First-principles data

## monoclinic HfO2, hydrogen–hydrogen complex (H(i)–H(i)), spin state with total moment 0 μB for defect charge 0 and 1 μB for defect charge -1
hybrid DFT (HSE06) results
remark: one charge is never the lowest (negative U); the host also self-traps holes; such energies were too low in their lab check
E_em for hole capture at q = -1 (vertical, if radiative): 4.02 eV